{"formula": "bilayer of GaSe-type GaInS2 (S-In-Ga-S from the bottom) on SnS2 in AbC BccB stacking", "case": "sites labeled bottom to top, uppercase for anions and lowercase for cations, strained to the same lattice parameter", "xc": "optB86b-vdW", "remark": "not checked against measurements", "energy relative to AbC AbbA stacking [meV per unit cell]": 1.22, "vdW gap d_vdW (atomic plane to atomic plane) [Å]": 3.007, "out-of-plane potential difference (top minus bottom, in vacuum) [mV]": 401.8, "interlayer shear mode frequency in the rigid-layer approximation [cm⁻¹]": 16.6, "rigid-layer breathing mode frequency [cm⁻¹]": 31.1}
{"formula": "bilayer of GaSe-type GaInS2 (S-In-Ga-S from the bottom) on HfSe2 in AbC CaaC stacking", "case": "sites labeled bottom to top, uppercase for anions and lowercase for cations, strained to the same lattice parameter", "xc": "HSE06-D3(BJ) on r2SCAN+rVV10 geometries", "remark": "not checked against measurements; sensitive to the layer spacing, which this method didn't relax", "energy relative to AbC AbbA stacking [meV per unit cell]": 119.80}
{"formula": "bilayer of GaSe-type Ga2SSe (Se-Ga-Ga-S from the bottom) on PtSe2 with its upper layer shifted 7/12 of the cell's long diagonal from AbC CaaC stacking", "case": "sites lettered bottom to top, anions in capitals, strained to a common lattice, AbC AbbA at 1/3", "xc": "r2SCAN+rVV10", "remark": "not checked against measurements", "energy relative to AbC AbbA stacking [meV per unit cell]": 3.94, "vdW gap d_vdW (atomic plane to atomic plane) [Å]": 3.300, "out-of-plane potential difference (top minus bottom, in vacuum) [mV]": -101.4}
{"formula": "a parallel bilayer of GaSe-type InS on ZrSe2 midway between AbC AbbA and AbC BccB stacking", "case": "sites lettered from the bottom, anions in capitals, strained to a common lattice", "xc": "HSE06-D3(BJ) on r2SCAN+rVV10 geometries", "remark": "not checked against measurements; sensitive to the layer spacing, which this method didn't relax", "energy relative to AbC AbbA stacking [meV per unit cell]": 36.91}
{"formula": "bilayer of GaSe-type Ga2SSe (S-Ga-Ga-Se from the bottom) on SnS2 with its upper layer shifted 5/12 of the cell's long diagonal from AbC CaaC stacking", "case": "sites lettered bottom to top, anions in capitals, strained to a common lattice, AbC AbbA at 1/3", "xc": "r2SCAN+rVV10", "remark": "not checked against measurements", "energy relative to AbC AbbA stacking [meV per unit cell]": 8.68, "vdW gap d_vdW (atomic plane to atomic plane) [Å]": 3.176, "out-of-plane potential difference (top minus bottom, in vacuum) [mV]": 241.6}